DFT results

## amorphous ZrO<sub>2</sub> with one added Li atom, Fermi level at mid-gap
r2SCAN meta-GGA results
remark: not checked against measurements; a learned potential made the glass
charge state with the lowest formation energy: 1 e